First-principles data

r²SCAN run on Sc3AsS2 (10-10) (P-3m1), 6.4-Å-thick slab finished: mean distance to the nearest neighbour = 2.505 Å, distance between the film's outermost nuclei = 5.344 Å, shortest distance between two atoms = 2.455 Å
r²SCAN run on lanthanum nickel phosphide (LaNi8P2) (C2/m) finished: lattice constant a = 10.92 Å, lattice constant b = 3.692 Å, lattice constant c = 8.708 Å
PBEsol run on Ca2Au3InGa4 (P-4m2), neutral Ca-on-Au antisite (5-fold site), 30-atom cell, from the pure elements finished: defect formation energy = 2.0 eV
HSE06 run on intermetallic Cs2CaMgBi2 (P-4m2) finished: hole mass (harmonic mean over directions) = 0.645 m_e
r²SCAN run on cadmium zinc selenide (Cd2ZnSe3) (Imm2), Br-for-Se substitution (next to 2 Cd and 2 Zn), 1 out of 15 finished: lattice constant a = 4.257 Å, lattice constant b = 12.77 Å, lattice constant c = 6.030 Å, mean distance from the doped site to its 4 nearest neighbours = 2.852 Å, change in volume per atom = 2.534 %
HSE12s run on MgHg2SSe2 (0 1 0) (Cmc21), 7.3-Å-thick slab finished: electron affinity = 4.2 eV
HISS run on La3Ti2N6, (101) film, about 8 Å thick (on the ordered crystal's own axes), with Zr for the outermost Ti finished: calculated band gap = 0.0 eV
r²SCAN run on intermetallic NbRu2RhAl2 (1 1 0) (P4mm), 6.5-Å-thick slab finished: mean distance to the nearest neighbour = 2.570 Å, distance between the film's outermost nuclei = 4.609 Å, shortest distance between two atoms = 2.521 Å
HSE06 run on Mg6Sb2N (Fm-3m) finished: density of states within about 0.4 eV of the Fermi level = 0.374 states/eV per atom
PBEsol run on rubidium carbide (RbC) (Pnma) finished: calculated widest gap near the Fermi level = 3.501 eV, calculated gap between filled and empty levels = 3.501 eV
HSE06 run on intermetallic La3Pt8Zn (Cm) finished: density of states within about 0.4 eV of the Fermi level = 0.373 states/eV per atom
PBEsol run on intermetallic Ba2MgSn6 (P-3m1) (remark: without LO-TO splitting) finished: top optical phonon = 223 cm-1
HSEsol+SOC run on YWO4 (Cmmm), neutral O vacancy (4-fold site), 24-atom cell finished: density of states within about 0.4 eV of the Fermi level = 0.018 states/eV per atom
HSE06 run on hafnium zirconium niobium nitride (HfZr3NbN5) (R3m), neutral N vacancy (site 4 of 5), 30-site supercell, all Δμ = 0 relative to the elemental phases (remark: doubtful: it includes the strain energy of another functional's geometry) finished: defect formation energy = 3.2 eV
HSE06 run on LaNiSi2, (11-20) film, about 8 Å thick (on the ordered crystal's own axes), with Y for the outermost La finished: density of states within about 0.2 eV of the Fermi level = 0.294 states/eV per atom
LDA run on BSe (P-3m1), sheet, 1 layer finished: ionization energy = 5.7 eV
r²SCAN run on yttrium scandium gallium nitride (YSc2GaN) (P4/mmm), neutral O interstitial, 30-site supercell finished: density of states within about 0.4 eV of the Fermi level = 0.408 states/eV per atom
LDA run on tungsten titanium carbide (WTiC2) (P31m), Nb-for-Ti substitution (3-fold site), 1 out of 9 finished: density of states within about 0.4 eV of the Fermi level = 0.473 states/eV per atom
BEEF-vdW run on intermetallic Fe5CoPtNi5 (Cm) (remark: doubtful: it includes the strain energy of another functional's geometry) finished: energy of formation = 0.0 eV/atom
r²SCAN run on intermetallic Co3AgCu2 (Pm) finished: bulk modulus = 159 GPa
LDA run on UFe2Si2 (I4/mmm) finished: net moment = 0.0 μB/atom
r²SCAN+SOC run on infinite-layer CaCuO2, Te-for-Cu substitution, 1 out of 8 finished: density of states within about 0.4 eV of the Fermi level = 0.133 states/eV per atom
HSE03+SOC run on Pd2AuGa2 (P4/mbm), (100) surface, 3.6 Å film (remark: doubtful: it includes the strain energy of another functional's geometry) finished: surface energy = 1.2 J/m2
LDA run on Cu3Au-type Ni3In, Ru-for-In substitution, 25% Ru-doped finished: density of states within about 0.4 eV of the Fermi level = 1.216 states/eV per atom, spin polarisation near the Fermi level = -6.55 %, net spin moment of the cell = 2.102 μB, largest spin moment on one atom = 0.554 μB